DFT results

formula & space group & case & functional & remark & CQ(⁹¹Zr) [MHz] \\
\hline
monoclinic zirconium dioxide & P2_1/c, #14 & Ge(Zr)-Nb(Zr), charge 0, spin 1/2, about C1 symmetry, nucleus: Zr with 7 O at 2.05 to 2.28 Å, 3.65 Å from the atom with the most spin & PBEsol on HSE06 geometries & not checked against measurements; this charge is never the stable one & -19.5 \\